tetragonal Cu$_6$TaTe$_8$V (P$\bar{4}$m2) was studied in HSE06 hybrid DFT, where its mean atomic volume equals 26.9 Å³/atom.